First-principles data

With DFT-r2SCAN, we obtain for CuAlGeSe4 (I-4) a magnetic moment of 0.00 μB per atom.
Calculations on La3NTe3 (Pnma) with DFT-HSE06 yield a magnetic moment of 0.00 μB per atom.